Computed values

* orthorhombic indium(I) oxide in Cmcm, #63: r2SCAN density 6.39 g/cm³, cohesive energy 3.56 eV/atom, states at Fermi level 0.17 per eV per atom; vs lab value: In2O (phase not stated): density 6.99 g/cm³
* orthorhombic Pt3MoP5 in Pnma, #62: r2SCAN+rVV10 formation energy -0.40 eV per atom
* cubic Mn3V4LiK8H24 in Pm-3m, #221: r2SCAN+rVV10 density 2.49 g/cm³, energy above competing phases 46 meV/atom, cohesive energy 2.63 eV/atom, states at Fermi level 0.11 per eV per atom
* triclinic Ag3MnNO3F6 in P1, #1, start: HSE06: spin-polarised G0W0@HSE06 (with r2SCAN+U's spin-orbit coupling added) band gap by G0W0 from HSE06 with spin-orbit coupling 4.33 eV, splitting of the conduction edge between the spins by G0W0 from HSE06 with spin-orbit coupling 0.74 eV, margin from the conduction edge up to the lowest empty d level by G0W0 from HSE06 with spin-orbit coupling 0.00 eV
* BaSr5As3 in P1: r2SCAN density 4.07 g/cm³, energy above competing phases 24 meV/atom, cohesive energy 3.29 eV/atom
* cubic RuTiSrKO6 in F-43m, #216: r2SCAN+U largest atomic moment 1.42 μB, magnetisation 0.00 T, size of the spin polarisation at Fermi level 0.00 %, lead of parallel spins over the best other order -134.1 meV per magnetic atom
* cubic BiTi3N in Pm-3m, #221: r2SCAN largest atomic moment 0.65 μB, magnetisation 0.50 T, size of the spin polarisation at Fermi level 9 %, lead of parallel spins over the best other order 15 meV per magnetic atom
* orthorhombic Zn4PF5 in Cmcm, #63: r2SCAN+rVV10 magnetic moment 0.00 μB per atom
* RbK2P in Fm-3m: QSGW least direct gap by QSGW 2.68 eV
* rhombohedral AlMn3Ta2(10-14) slab in R-3m, #166: r2SCAN surface energy 2.51 J/m²
* La2FeS4 in P-1: HSE06+D3 computed least direct gap 2.26 eV, density 4.66 g/cm³; vs lab value: La2FeS4 (monoclinic superstructure): density 4.98 g/cm³ (X-ray density, X-ray diffraction)
* triclinic ScAuO in P-1, #2: r2SCAN density 9.11 g/cm³, energy above competing phases 130 meV/atom, cohesive energy 5.75 eV/atom, states at Fermi level 0.25 per eV per atom
* orthorhombic AuSrSF in Cmme, #67: r2SCAN shear modulus 26 GPa, Young's modulus 68 GPa
* Si2B11P in Cm: derived from diffusion Monte Carlo on cohesion (with LDA's fixed nodes) and from the RPA on formation and cohesion (on r2SCAN's orbitals) shortfall of the RPA's cohesive energy 0.38 eV per atom
* spinel cobalt chromite in Fd-3m, #227: r2SCAN+U, with HSE06's ε∞ static dielectric constant 9.8
* V3W5Cu2 in R-3m: r2SCAN largest atomic moment 1.42 μB, magnetisation 0.00 T, size of the spin polarisation at Fermi level 0.00 %, lead of parallel spins over the best other order -58 meV per magnetic atom
* orthorhombic RuHfZnO6 in P212121, #19: r2SCAN+rVV10 magnetic moment 0.22 μB per atom
* monoclinic MnAg2BaO6 in C2/m, #12: r2SCAN density 5.53 g/cm³, energy above competing phases 203 meV/atom, cohesive energy 3.99 eV/atom
* orthorhombic OsPaY(100) slab in Pnma, #62: r2SCAN surface energy 1.50 J/m²
* monoclinic Ti3CrSe6S2 in C2/m, #12, orbitals: Cr S Se Ti: r2SCAN+rVV10 depth of a free layer's highest filled level below the vacuum's 5.98 eV, step in the vacuum level across a free layer 0.00 eV, computed excess of a free layer's band gap over the crystal's 0.00 eV, net moment of a free layer 6.6 μB per nm², exfoliation energy 21.4 meV/Å²
* monoclinic MnCuS4 in P21/c, #14: r2SCAN formation energy -0.45 eV per atom
* tetragonal AgAs2P(116) slab in I-42d, #122: r2SCAN+rVV10 surface energy 0.56 J/m²
* Tl4SnS4 in P2/m, (011) surface: r2SCAN+rVV10 surface energy 0.29 J/m²
* CsAuCd2 in R3m, (10-11) surface: r2SCAN surface energy 0.44 J/m²